| Formula | Space group | Method | Result |
|---|---|---|---|
| TlHfSe2F | P21/m | r²SCAN+rVV10 shifted to the HSE06 gap | zero-frequency electronic refractive index 2.68; high-frequency dielectric constant 7.17; index of refraction at 589 nm 3.07; static electronic birefringence 0.512; Δn(589 nm) 1.002; threshold energy for direct absorption of 1 per micrometer 1.88 eV |
| Cu2MnSnSeS3 | Cm | r²SCAN shifted to the HSE06 gap | zero-frequency electronic refractive index 2.85; high-frequency dielectric constant 8.12; index of refraction at 589 nm 3.12; static electronic birefringence 0.137; Δn(589 nm) 0.361; threshold energy for direct absorption of 1 per micrometer 1.26 eV |
| MgHgSe2 | Pmn21 | r²SCAN+rVV10 shifted to the HSE06 gap | zero-frequency electronic refractive index 2.55; high-frequency dielectric constant 6.51; index of refraction at 589 nm 2.83; static electronic birefringence 0.060; Δn(589 nm) 0.086; threshold energy for direct absorption of 1 per micrometer 1.45 eV |
| CuScSnS3 | P21/m | r²SCAN shifted to the HSE06 gap | zero-frequency electronic refractive index 3.01; high-frequency dielectric constant 9.05; index of refraction at 589 nm 3.44; static electronic birefringence 0.090; Δn(589 nm) 0.135; threshold energy for direct absorption of 1 per micrometer 2.29 eV |
| K2PrErS4 | P2/m | r²SCAN+rVV10 shifted to the HSE06 gap | zero-frequency electronic refractive index 2.17; high-frequency dielectric constant 4.70; index of refraction at 589 nm 2.27; static electronic birefringence 0.117; Δn(589 nm) 0.149; Abbe number (ν_d) 14 |
| C14H9Cl2NO | P21 | r²SCAN+rVV10 shifted to the HSE06 gap | zero-frequency electronic refractive index 1.82; high-frequency dielectric constant 3.30; index of refraction at 589 nm 1.87; static electronic birefringence 0.156; Δn(589 nm) 0.173; Abbe number (ν_d) 22 |
| TbCmV2O8 | I-4m2 | r²SCAN shifted to the HSE06 gap | zero-frequency electronic refractive index 2.04; high-frequency dielectric constant 4.14; index of refraction at 589 nm 2.09; static electronic birefringence 0.151; Δn(589 nm) 0.162; Abbe number (ν_d) 29 |
| Na6BaI8 | Fm-3m | r²SCAN shifted to the HSE06 gap+SOC | zero-frequency electronic refractive index 1.87; high-frequency dielectric constant 3.50; index of refraction at 589 nm 1.93; Abbe number (ν_d) 23; threshold energy for direct absorption of 1 per micrometer 4.36 eV; computed E_onset − E_g 0.04 eV |
| Cs3Ca2US6 | C2/m | r²SCAN+rVV10 shifted to the HSE06 gap | zero-frequency electronic refractive index 2.08; high-frequency dielectric constant 4.31; index of refraction at 589 nm 2.16; static electronic birefringence 0.028; Δn(589 nm) 0.038; Abbe number (ν_d) 18 |
| RbSeH | P21/m | r²SCAN+rVV10 shifted to the HSE06 gap | zero-frequency electronic refractive index 1.76; high-frequency dielectric constant 3.09; index of refraction at 589 nm 1.81; static electronic birefringence 0.011; Δn(589 nm) 0.007; Abbe number (ν_d) 20 |
| Li2MnSnCl8 | P2/m | r²SCAN+U+rVV10 shifted to the HSE06 gap | zero-frequency electronic refractive index 1.84; high-frequency dielectric constant 3.37; index of refraction at 589 nm 1.88; static electronic birefringence 0.037; Δn(589 nm) 0.040; threshold energy for direct absorption of 1 per micrometer 3.56 eV |
| Sr2CrWO6 | I4/mmm | r²SCAN+U shifted to the HSE06 gap | zero-frequency electronic refractive index 2.30; high-frequency dielectric constant 5.31; index of refraction at 589 nm 2.46; static electronic birefringence 0.061; Δn(589 nm) 0.067; threshold energy for direct absorption of 1 per micrometer 2.70 eV |
| Rb3LiU3S8 | R-3m | r²SCAN+rVV10 shifted to the HSE06 gap | zero-frequency electronic refractive index 2.26; high-frequency dielectric constant 5.13; index of refraction at 589 nm 2.64; static electronic birefringence 0.401; Δn(589 nm) 0.836; threshold energy for direct absorption of 1 per micrometer 2.40 eV |
| orthorhombic HoCrO3 | - | r²SCAN+U shifted to the HSE06 gap | zero-frequency electronic refractive index 2.09; high-frequency dielectric constant 4.39; index of refraction at 589 nm 2.14; static electronic birefringence 0.037; Δn(589 nm) 0.040; Abbe number (ν_d) 38 |
| Mn4(C2O4)(PO4)2·2H2O | P21/c | r²SCAN+U+rVV10 shifted to the HSE06 gap | zero-frequency electronic refractive index 1.62; high-frequency dielectric constant 2.64; index of refraction at 589 nm 1.64; static electronic birefringence 0.100; Δn(589 nm) 0.110; Abbe number (ν_d) 51 |
| Rb4LiI5 | R-3m | r²SCAN+rVV10 shifted to the HSE06 gap | zero-frequency electronic refractive index 1.75; high-frequency dielectric constant 3.07; index of refraction at 589 nm 1.79; static electronic birefringence 0.007; Δn(589 nm) 0.007; Abbe number (ν_d) 26 |
| K2ZnPH | P21/m | r²SCAN shifted to the HSE06 gap | zero-frequency electronic refractive index 2.23; high-frequency dielectric constant 4.95; index of refraction at 589 nm 2.49; static electronic birefringence 0.406; Δn(589 nm) 0.605; Abbe number (ν_d) 4.4 |
| Rb2SiH4 | P21/m | r²SCAN shifted to the HSE06 gap | zero-frequency electronic refractive index 1.71; high-frequency dielectric constant 2.91; index of refraction at 589 nm 1.77; static electronic birefringence 0.029; Δn(589 nm) 0.034; Abbe number (ν_d) 14 |
| LiScC | F-43m | r²SCAN shifted to the HSE06 gap | zero-frequency electronic refractive index 3.03; high-frequency dielectric constant 9.15; index of refraction at 589 nm 3.58; threshold energy for direct absorption of 1 per micrometer 1.71 eV; computed E_onset − E_g 0.00 eV; threshold energy for direct absorption of 10 per micrometer 1.88 eV |
| α-CdSO4 | - | r²SCAN shifted to the HSE06 gap | zero-frequency electronic refractive index 1.71; high-frequency dielectric constant 2.92; index of refraction at 589 nm 1.72; static electronic birefringence 0.006; Δn(589 nm) 0.006; Abbe number (ν_d) 67 |
| Zn2Ni3O8 | C2/m | r²SCAN+U shifted to the HSE06 gap | zero-frequency electronic refractive index 2.78; high-frequency dielectric constant 7.72; index of refraction at 589 nm 3.13; static electronic birefringence 0.211; Δn(589 nm) 0.315; threshold energy for direct absorption of 1 per micrometer 2.62 eV |
| Pb2Cu2Br7 | C2/m | r²SCAN+rVV10 shifted to the HSE06 gap | zero-frequency electronic refractive index 2.47; high-frequency dielectric constant 6.08; static electronic birefringence 0.848; Δn(589 nm) 1.749; threshold energy for direct absorption of 1 per micrometer 1.26 eV; computed E_onset − E_g 0.06 eV |
| K5Pb3As3 | Pnma | r²SCAN+rVV10 shifted to the HSE06 gap | zero-frequency electronic refractive index 3.12; high-frequency dielectric constant 9.76; index of refraction at 589 nm 3.41; static electronic birefringence 0.802; Δn(589 nm) 1.084; threshold energy for direct absorption of 1 per micrometer 1.34 eV |
| TlTi2F7 | Cmmm | r²SCAN+U shifted to the HSE06 gap | zero-frequency electronic refractive index 1.67; high-frequency dielectric constant 2.78; index of refraction at 589 nm 1.69; static electronic birefringence 0.035; Δn(589 nm) 0.037; Abbe number (ν_d) 43 |